Q: What does rev-vdW-DF2 give for the reaction Ru(C6H6)(chd)* → Ru(cyclo[CH2CHCHCHCHCH])(C6H6)* + H* on Ru(10-15) precovered with 5.9 CO per nm² (1.69 nm² cell, chd: 1,3-cyclohexadiene) (remark: this method missed its lab check on clean surfaces' barriers; an adsorbate's ring lies on the surface, and has nearly left its metal)?
A: The barrier height from the adsorbed reactant to the transition state is 0.50 eV.

Q: What does r²SCAN+rVV10//rev-vdW-DF2 give for the reaction TiCpCl3* + H* → TiCl3* + CpH* on Si-terminated C54-TiSi2(111) precovered with 13.9 H per nm² (supercell area of 1.36 nm²) (remark: the same calculation in rev-vdW-DF2 missed its lab check on clean surfaces' barriers; the barrier may be too high, as the path starts above the reactants' lowest state; the surface itself rearranges; the layer rearranges into a higher form than its reference, and a lower one may exist; may include a further rebuilding of the surface; the clean surface's value is doubtful; only an estimate, as no saddle converged; further bonds break past the saddle)?
A: The transition-state energy relative to that on the clean surface, both referenced to the gas phase is 2.03 eV.

Task: estimate the HSE06 ΔSCF on r²SCAN+rVV10 geometries result for a Si atom (in H8NSi3; bonded to 2 H and N, and to O of the surface) of reacted trisilylamine (split into H8NSi3 (on Cu and O) and H (on Cu)) on bare Cu2O(111) (coverage 0.81 per nm²) (remark: not checked against measurements; another termination may be more stable; the surface is metastable, as it has a lower form; other products may be lower).
Answer: Si 2p3/2 core-electron binding energy shift (ΔCEBE) relative to Si attached to 3 H and N in an isolated SiH3(NSi2H6) molecule -0.35 eV

Task: estimate the r²SCAN+rVV10//rev-vdW-DF2 result for HfH(cyclo[CCHCHCHCH])Cp(NH)Cl adsorbed on Hf/N-terminated HfN(100) (remark: the same calculation in rev-vdW-DF2 missed its lab check; some starts fell apart, so it may be short-lived).
Answer: energy of formation from Hf(s), CH4(g), HCl(g), NH3(g) and H2(g) 3.88 eV